Computed values

Compound  Symmetry  System  Functional  Remark  Result
ZnCu2SiSTe3  Cm, no. 8  point defect Ga_Zn, 1 in 4  N12  -  substitution energy 0.74 eV
HfZr3Ti4Mn4Ru4  P-43m  -  r²SCAN  doubtful  magnetic moment 0.20 μB/atom
BiSnAu  P3m1, no. 156  -  r²SCAN  doubtful: it includes the strain energy of another functional's geometry  formation energy -0.01 eV/atom
PdCo4Zr  F-43m, no. 216  -  v2-sregTM  -  density of states within about 0.4 eV of the Fermi level 1.150 states/eV per atom; spin polarisation near the Fermi level -69.07 %; largest spin moment on one atom 1.573 μB